| formula | space group | system | method | remark | result |
|---|---|---|---|---|---|
| Rb2SnAs2 | Ibam | gallium atom occupying a tin lattice site, x_Ga = 10% | r²SCAN+D3(BJ) | doubtful: the moment doesn't fit the electron count, so bands are partly filled on this k-mesh | net μ_spin per cell 0.864 μB; largest on-site spin moment 0.095 μB |
| ScAgHfS4 | Imma | - | r2SCAN | - | hole conductivity effective mass (directional harmonic mean) 0.407 mₑ |
| In3Te4 | P-43m | bismuth atom occupying an indium lattice site, substituted fraction x = 1/12 | vdW-DF3-opt2 | - | D(E) averaged from about 0.4 eV below to about 0.4 eV above E_F 0.371 states/eV per atom |
| Mg2Cd4Se5Te | P3m1 | aluminum atom occupying a magnesium lattice site (next to 3 Se and 1 Te), substituted fraction x = 1/8 | HSE06 | doubtful: it includes the strain energy of another functional's geometry | substitutional energy 2.2 eV |